Simulation summary

1. NaAlSe₂S [Cm, monoclinic]: DFT (r2SCAN) calculated smallest direct gap 0.597 eV
2. InGa₂AlAs₄ [Pmm2, orthorhombic]: DFT (r2SCAN) (remark: without LO-TO splitting) ω_max(Γ) 372 cm^-1
3. BeCu₂SnTe₄ [I4̄, tetragonal]: HISS calculated smallest direct gap 1.515 eV, hole effective mass (harmonic mean over directions) 0.235 m_e
4. Li2CaCl2Br2 [Cmmm]: DFT (r2SCAN) minimum optical phonon frequency ω_min at the Γ point (imaginary modes negative) -96.73 cm^-1, one-third of the trace of the high-frequency dielectric tensor 2.914, zero-frequency electronic refractive index (directional average) 1.707
5. LaTiSi₃ [P6₃/mmc, hexagonal]: DFT (PBEsol) atomic volume 18.7 Å3/atom
6. CaMg₅P₄ [P3̄m1, trigonal], +2.4% biaxial strain in the (0001) plane: DFT (r2SCAN) calculated electronic band gap 1.48 eV
7. Fr2BaSrF6 [Fm-3m]: PBEsol+SOC (remark: doubtful: it includes the strain energy of another functional's geometry) ΔEf -3.35 eV/atom
8. CaCr₂As₂ [P3̄m1, trigonal]: PET-OMat-S (machine-learned potential) (remark: not the ground state) C44 38.23 GPa, Poisson's ratio (Hill) 0.249, speed of sound (longitudinal, polycrystalline) 4.358 km s⁻¹, polycrystalline transverse sound velocity 2.518 km s⁻¹, Debye temperature ΘD from the average sound velocity 299.1 K